{"compound": "α-cristobalite SiO₂(101) with a single-silanol surface concentration of 4.9 × 10¹⁴ cm⁻²", "system": "reaction In-O-H* + SiCl4 → In-O-SiCl3* + HCl (next cycle's ligand exchange; following O-H* + InMe3 → O-InMe2* + CH4 and then O-InMe2* + H2O → O-InMe(OH)* + CH4 and then O-InMe(OH)* + H2O → O-In(OH)2* + CH4; the grafted In is bonded to one O and one OH of the surface), 1.63 nm² surface cell", "method": "r²SCAN+rVV10", "remark": "this method missed its lab check on barriers; a lower path may exist; other bonds change too; the starting surface has a lower form", "activation barrier (from an intermediate) [eV]": 1.17, "transition-state energy (relative to the separated reactants) [eV]": -0.17, "reverse barrier (from an intermediate) [eV]": 1.36}
{"compound": "clean buckled-dimer Ge(100)-p(2×2)", "system": "reaction H2 → H* + H* (dissociative adsorption), surface cell area 1.28 nm²", "method": "r²SCAN+rVV10", "remark": "this method missed its lab check on barriers", "activation barrier (from the adsorbed state) [eV]": 0.58, "transition-state energy (relative to the separated reactants) [eV]": 0.51, "reverse barrier [eV]": 1.54, "overall barrier (largest rise from any state to a later one) [eV]": 0.58}
{"compound": "β-Si₃N₄(0001) with respective NH₂ and NH surface densities of 6.0 and 6.0 nm⁻²", "system": "reaction Ga-N-H* + SiH2Cl2 → Ga-N-SiH2Cl* + HCl (next cycle's ligand exchange; following N-H* + GaMe3 → N-GaMe2* + CH4 and then N-GaMe2* + NH3 → N-GaMe(NH2)* + CH4 and then N-GaMe(NH2)* + NH3 → N-Ga(NH2)2* + CH4; the grafted Ga is bonded to one N and one NH2 of the surface), 1.50 nm² surface cell", "method": "rev-vdW-DF2//r²SCAN+rVV10", "remark": "r2SCAN+rVV10 missed its lab check on barriers; a higher saddle may lie on the way", "activation barrier (from the adsorbed state) [eV]": 1.06, "transition-state energy (relative to the separated reactants) [eV]": -0.27, "reverse barrier (from an intermediate) [eV]": 1.01, "overall barrier (largest rise from any state to a later one, desorption included) [eV]": 1.26}
{"compound": "Si(001)-(2×1) with SB steps lacking rebonded edge atoms and H passivation away from the reaction site", "system": "reaction SbH3(g) → SbH2* + H* (dissociative adsorption) at two neighbouring atoms of a step's edge (bare Si and bare Si), surface cell area 4.73 nm²", "method": "r²SCAN+rVV10", "remark": "this method missed its lab check on barriers; a spin crossing wasn't calculated; no saddle was found; the barrier from the intact adsorbed state is unknown", "activation barrier (from the start of the path) [eV]": 0.00}